DFT results

Compound & Method & Remark & Result \\
\hline
lithium-doped Cu2O with a dopant concentration of 10^19.6 cm⁻³, grown at 900 °C with anion share 0.65 and a hydrogen partial pressure of 10^0 bar & our DFT code (r²SCAN) & hydrogen from H2 or its compound with the anion, whichever gives it the lower chemical potential & acceptor level 0.145 eV; log10 of the compensating charge per cm³ 16.23 \\
as-grown Ge:Ga (Ga concentration 10^19.63 cm⁻³, growth at 900 °C) & HSE (25% exact exchange in Si, 33% in Ge) & - & acceptor level 0.00983 eV \\
zinc-doped GaSb with a dopant concentration of 10^19.56 cm⁻³, annealed at 400 °C after growth at 550 °C, an anion share of 0.75 and a hydrogen partial pressure of 10^−1 bar & HSE (33% exact exchange) with Kumagai-Oba correction & - & acceptor level 0.0106 eV \\
GaAs:Zn ([Zn] = 10^18.4 cm⁻³, growth temperature 400 °C, anion share 0.6) & HSE (33% exact exchange) with PBEsol spin-orbit shift & - & acceptor level 0.0236 eV \\
CuGaSe2 grown in a hydrogen ambient (10^−2 bar, 750 °C, anion share 1, Cu share 1) with Zn at a doping level of 10^18.5 cm⁻³ and given a post-growth anneal at 400 °C & our DFT code (r²SCAN) & - & acceptor level 0.0408 eV \\
CuScO2 grown in a hydrogen ambient (10^−0.5 bar, 1100 °C, anion share 1, Cu share 0.5) with Mg at a doping level of 10^19.6 cm⁻³ and given a post-growth anneal at 550 °C & VASP (PBEsol with hybrid band edges) & hydrogen from H2 or its compound with the anion, whichever gives it the lower chemical potential & acceptor level 0.256 eV \\
ZnTe, doped with 10^19 cm⁻³ Li, grown at 1000 °C with anion share 1 & HSE (33% exact exchange) with PBEsol spin-orbit shift & - & acceptor level 0.0447 eV \\
cubic GaN doped with magnesium to a concentration of 10^18.5 cm⁻³ and annealed at 900 °C after growth at 1200 °C, anion share 1 and a hydrogen pressure of 10^−1 bar & VASP (PBEsol) & hydrogen from H2 or its compound with the anion, whichever gives it the lower chemical potential & acceptor level 0.127 eV \\